Calculated properties

wurtzite MgTe (No. 186); r2SCAN meta-GGA; calculated band gap 3.16 eV [experimental value: band gap 3.49 eV (β, wurtzite, direct)]
Pt3Rb2S4 (No. 69); PBE0@PBE; calculated band gap 3.16 eV
HfS4Zr (No. 12), ultrathin sheet, 1L; PBE+D3(BJ); calculated band gap 1.10 eV
MgO2Zn (No. 141), (0 0 1) face, slab thickness = 6.4 Å; PBE0@PBE; calculated band gap 3.76 eV [experimental value: Mg0.5Zn0.5O (alloy): band gap 4.5 eV (film)]
BaSrTi2O6 (Fm-3m); DFT (PBE); calculated band gap 1.75 eV [experimental value: Ba0.5Sr0.5TiO3 (alloy, Pm-3m): optical gap 3.2 eV (film, spin-coated at 8000 rpm on Si(100), annealed 850 C, reflectance Tauc plot)]
GeHfN8Si4 (No. 6); mBJ; calculated band gap 3.92 eV
In2GaP3 (I-4m2), (100) surface, 8.1 Å film; DFT (PBE); calculated band gap 1.23 eV
SnGeSiN4 (P21/m), (010) surface, 4.7 Å film; r2SCAN meta-GGA; calculated band gap 0.34 eV